Q: What does PBEsol give for the band of the O-H stretch of weakly hydrogen-bonded OH bonded to Si (one mode per cell) at the reacting site before the step Si-O-H* + HfCl4 → Si-O-HfCl3* + HCl (earlier: SiCl4 binds at O-H and loses Cl as HCl, then H2O replaces the grafted group's Cl with OH, releasing HCl (three times)) on α-cristobalite SiO2(101) with 4.9 single silanols per nm² (1.6 nm² cell) (remark: not checked against measurements; rough, from few k-points)?
A: The infrared intensity per cell, sum of the two in-plane polarizations is 310 km/mol.

Q: What does rev-vdW-DF2 give for the band of the antisymmetric W-F stretch of F bonded to W (one mode per cell) at the reacting site after the step WF5* → WF4* + F* (earlier: WF6 dissociates at its bond to F) on bare Ru(0001) surface (1.0 nm² surface cell) (remark: not checked against measurements; the product may have lower forms)?
A: The IR intensity per cell with the field normal to the surface is 1.2 km/mol.

Task: estimate the rev-vdW-DF2 result for the band of the Ga-C stretch of CH3 bonded to Ga and Mo (one mode per cell) at the reacting site after the step GaMe3 → GaMe2* + Me* on bare Mo(110) surface (1.1 nm² surface cell) (remark: not checked against measurements; the product may have lower forms).
Answer: IR intensity per cell with the field normal to the surface 0.6 km/mol

Task: estimate the r2SCAN+rVV10 result for the band of the bend of NH bonded to C and Si (mixed with the antisymmetric deformation of CH3 bonded to C; the higher in wavenumber of 2 such; one mode per cell) at the reacting site before the step O-H* + O-SiH2(NHtBu)* → (O)2SiH2* + tBuNH2 (earlier: SiH2(NHtBu)2 binds at O-H and loses NHtBu as tBuNH2) on OH-terminated amorphous InGaZnO4 (6.9 OH nm⁻²) (1.2 nm² surface cell) (remark: not checked against measurements; one small patch, and a learned potential made the glass).
Answer: IR intensity per cell with the field normal to the surface 0.1 km/mol

Q: What does PBEsol give for the band of the bend of OH bonded to two Hf (mixed with the bend of OH bonded to Hf and Mo; the 3rd highest in wavenumber of 4 such; one mode per cell) at the reacting site after the step O-H* + MoO2Cl2 → O-MoO2Cl* + HCl on OH-terminated amorphous HfO2 (6.7 OH nm⁻²) (1.2 nm² surface cell) (remark: not checked against measurements; one small patch, and a learned potential made the glass; the product may have lower forms; rough, from few k-points)?
A: The infrared intensity per cell, sum of the two in-plane polarizations is 40 km/mol.

Task: estimate the PBEsol result for the band of the Al-O stretch of OH bonded to two Al and Ru (2 modes per cell) at the reacting site after the step O-H* + Ru(EtCp)2 → O-Ru(EtCp)* + EtCpH on hydroxylated α-Al2O3(0001), with 15.3 bridging OH per nm² (1.4 nm² cell) (remark: not checked against measurements; the product may have lower forms; less sure, as it couples to atoms that were held).
Answer: IR intensity per cell with the field normal to the surface 53 km/mol

Q: What does r2SCAN+rVV10 give for the band of the symmetric Ge-H stretch of GeH3 bonded to Sn (one mode per cell) at the reacting site after the step Ge2H6(g) → GeH3* + GeH3* (at the two atoms of one dimer (bare Si and bare Sn)) on otherwise H-passivated Si(001)-(2×1) surface (2.4 nm² surface cell) (remark: not checked against measurements; the product may have lower forms)?
A: The IR intensity per cell with the field normal to the surface is 38 km/mol.

Q: What does PBEsol give for the band of the bend of CH bonded to two C (the 3rd highest in wavenumber of 9 such; 2 modes per cell) at the reacting site after the step N-H* + SiPh(OMe)3 → N-SiPh(OMe)2* + MeOH on β-Si3N4(0001) with 6.0 NH2 and 6.0 NH per nm² (1.5 nm² cell) (remark: not checked against measurements; the product may have lower forms; rough, from few k-points)?
A: The infrared intensity per cell, sum of the two in-plane polarizations is 4.3 km/mol.

Task: estimate the PBEsol result for the band of the antisymmetric C-H stretch of CH3 bonded to Si (6 modes per cell) at the reacting site after the step Ge-H* + SiMe3(NMe2) → Ge-SiMe3* + HNMe2 on Ge(100)-(2×1)-H phase with all dimers doubly occupied as H–Ge–Ge–H (1.3 nm² surface cell) (remark: not checked against measurements; the product may have lower forms).
Answer: IR intensity per cell with the field normal to the surface 6.8 km/mol

Q: What does PBEsol give for the band of the skeletal bend at Ti bonded to three N and three O (mixed with the motion of the slab's own bonds; 5 modes per cell) on TiN(111), with a full layer of O in the places of the next N (0.9 nm² surface cell) (remark: not checked against measurements; an idealized termination; less sure, as it couples to atoms that were held)?
A: The IR intensity per cell with the field normal to the surface is 0.0 km/mol.

Q: What does r2SCAN+rVV10 give for the band of the bend of NH bonded to three Al (the 2nd highest in wavenumber of 4 such; one mode per cell) at the reacting site after the step N-H* + HfCl4 → N-HfCl3* + HCl on AlN(10-10) fully covered with Al–NH2 and N–H groups (one adsorbate per top-layer Al or N) (0.9 nm² surface cell) (remark: not checked against measurements; noisy force constants; the product may have lower forms)?
A: The IR intensity per cell with the field normal to the surface is 2.6 km/mol.

Q: What does rev-vdW-DF2 give for the band of the in-plane vibration of H bonded to three Rh (the higher in wavenumber of 2 such; one mode per cell) at the reacting site before the step NMe2* + H* → HNMe2 (earlier: HNMe2 dissociates at a bond to H) on bare Rh(111) (1.0 nm² cell) (remark: not checked against measurements)?
A: The IR intensity per cell with the field normal to the surface is 0.2 km/mol.